{"compound": "Ga2Te3", "space_group": "Imm2", "method": "r2SCAN+rVV10", "ΔHf [eV atom⁻¹]": -0.37, "expt.": "Ga2Te3 (α, F-43m): formation enthalpy = -239 kJ/mol"}
{"compound": "SnMoO5", "space_group": "C2/m", "method": "r2SCAN+rVV10", "ΔHf [eV atom⁻¹]": -1.95}